rhombohedral ordered PtS₀.₅Te₀.₅ (space group R3m, no. 160), 2D sheet, 2 layers thick by PBE+D3(BJ) => mean distance to the nearest neighbour 2.468 Å, height between the outermost atoms 10.29 Å, mean spacing of the layers 6.375 Å
Zr6CN5 (space group Cmmm), (010) surface, 6.9 Å film by DFT (PBEsol) => mean distance to the nearest neighbour 2.225 Å, distance between the film's outermost nuclei 4.701 Å, shortest distance between two atoms 2.139 Å
(110)-oriented L10 NiPt surface (space group P4/mmm, no. 123), 5.8 Å thick by DFT (PBE) => mean distance to the nearest neighbour 2.598 Å, distance between the film's outermost nuclei 3.774 Å, shortest distance between two atoms 2.579 Å
(100)-oriented D0a TaNi₃ surface, 10.6 Å thick by DFT (PBE) => mean distance to the nearest neighbour 2.516 Å, distance between the film's outermost nuclei 8.511 Å, shortest distance between two atoms 2.458 Å
(110)-oriented NaCl-type HfC surface, 14.5 Å thick by DFT-LDA => mean distance to the nearest neighbour 2.238 Å, distance between the film's outermost nuclei 12.84 Å, shortest distance between two atoms 2.153 Å
monoclinic Hf₃S₅Se (space group Cm, no. 8), 2D sheet, 2 layers thick by PBE+D3(BJ) => mean distance to the nearest neighbour 2.551 Å, height between the outermost atoms 8.971 Å, mean spacing of the layers 5.867 Å
(010)-oriented monoclinic NbVAs₄ surface (space group Cm, no. 8), 6.7 Å thick by DFT (PBE) => mean distance to the nearest neighbour 2.518 Å, distance between the film's outermost nuclei 5.208 Å, shortest distance between two atoms 2.414 Å
GaSbP6 (space group R3m), (11-20) surface, 7.3 Å film by DFT (PBEsol) => mean distance to the nearest neighbour 2.282 Å, distance between the film's outermost nuclei 6.630 Å, shortest distance between two atoms 2.192 Å